Simulation summary

crystal & system & functional & remark & result \\
\hline
bare TiN(100) slab & reaction Ru(dmbd)(CO)3 → Ru(dmbd)(CO)2* + CO* (Ru(dmbd)(CO)3 = tricarbonyl(2,3-dimethylbutadiene)ruthenium) at a full inhibitor layer of butylphosphonic acid (bound by BuPO3H2 → PC4H10O3* + ½ H2; 5.6 per nm²), supercell area 1.78 nm², p_gas = 10 Pa & transition-state theory on rev-vdW-DF2//r2SCAN+rVV10 & not checked against measurements; a surface atom is drawn up, over an unknown barrier; from a constrained structure, not a true saddle; its electronic state is in doubt; the final products' energy is unknown; with estimated vibrations & log10(net TOF / s⁻¹) at 150 °C, without competing reactions -132.1; log10(net TOF / s⁻¹) at 250 °C, without competing reactions -107.4; log10(net TOF / s⁻¹) at 350 °C, without competing reactions -90.6 \\
(0001) surface of wurtzite CoO bearing 5.7 bridging OH groups per square nanometre, representing cobalt native oxide & reaction HfCl4 → HfCl3* + Cl*, supercell area 1.40 nm², p_gas = 10 Pa & transition-state theory on r2SCAN+rVV10 & this method missed its lab check on sticking probabilities; includes a rearrangement of the surface & log10(net TOF / s⁻¹) at 150 °C, without competing reactions 4.2; log10(net TOF / s⁻¹) at 250 °C, without competing reactions 4.1; log10(net TOF / s⁻¹) at 350 °C, without competing reactions 4.0; log10(net TOF / s⁻¹) at 450 °C, without competing reactions 3.8 \\